First-principles data

## 5-layer stack of InSe in AbbA BccB AbbA CaaC AbbA stacking, stacking notation starts at the bottom, capitals mark anions
optB86b-vdW results
remark: not checked against measurements
lattice constant (fixed at the monolayer value): 4.022 Å
electrostatic potential difference (vacuum above minus vacuum below): -2.0 mV
out-of-plane 2D polarization (positive upward): -0.018 pC/m